DFT results

Q: What does DFT (r2SCAN) give for Ba2CuHgO4 (P4/mmm, tetragonal)?
A: The elastic constant (C11) is 143 GPa, the elastic constant (C12) is 55.9 GPa, the elastic constant (C13) is 38.9 GPa, the elastic constant (C33) is 108 GPa, the elastic constant (C44) is 11.0 GPa and the elastic constant (C66) is 46.6 GPa.

Q: What does DFT (r2SCAN) give for CaZn11Al (C2/m, monoclinic)?
A: The elastic constant (C44) is 72.3 GPa, the elastic constant (C55) is 57.7 GPa, the elastic constant (C66) is 57.9 GPa, the elastic constant (C15) is -0.9 GPa, the elastic constant (C25) is -0.1 GPa and the elastic constant (C35) is 0.4 GPa.

Task: estimate the r²SCAN+rVV10 result for Ba4OCl6 (P63mc).
Answer: elastic constant (C11) 59.8 GPa, elastic constant (C12) 31.9 GPa, elastic constant (C13) 25.4 GPa, elastic constant (C33) 40.1 GPa and elastic constant (C44) 12.9 GPa

Q: What does DFT (r2SCAN) give for YPdAg (Cmcm, orthorhombic)?
A: The elastic constant (C44) is 19.8 GPa, the elastic constant (C55) is 44.9 GPa and the elastic constant (C66) is 42.0 GPa.

Q: What does DFT (r2SCAN) give for CuAl (Pmma)?
A: The elastic constant (C11) is 191 GPa, the elastic constant (C12) is 111 GPa, the elastic constant (C13) is 87.7 GPa, the elastic constant (C22) is 229 GPa, the elastic constant (C23) is 84.3 GPa and the elastic constant (C33) is 218 GPa.

Q: What does r²SCAN+U give for Sr2Cr3O8 (P-1, triclinic)?
A: The elastic constant (C45) is -3.0 GPa, the elastic constant (C46) is -17.6 GPa and the elastic constant (C56) is -1.1 GPa.

Task: estimate the DFT (r2SCAN) result for Sm2(SeO3)3 (P-1).
Answer: elastic constant (C44) 21.0 GPa, elastic constant (C55) 37.7 GPa, elastic constant (C66) 17.2 GPa, elastic constant (C14) -7.0 GPa, elastic constant (C15) 14.2 GPa and elastic constant (C16) 2.3 GPa

Q: What does r²SCAN+U give for FeSn2V3(PO4)6 (P1, triclinic)?
A: The elastic constant (C44) is 49.7 GPa, the elastic constant (C55) is 51.7 GPa, the elastic constant (C66) is 51.3 GPa, the elastic constant (C14) is 5.9 GPa, the elastic constant (C15) is -2.1 GPa and the elastic constant (C16) is -0.8 GPa.